At the optB88-vdW on rev-vdW-DF2 geometries level, an ordered monolayer of the thiol C2H6S (R-SH → RS* + ½ H2, R = ethyl) on pristine (111) facet of Cu (surface density 5.21 molecules per nm², 2 in each cell) (remark: not checked against measurements; noisy by about 0.05 eV) shows a work function of the uncoated surface of 5.08 eV.